{"compound": "RbKS", "space_group": "Pnma", "method": "HSE06", "calculated least direct gap [eV]": 3.40}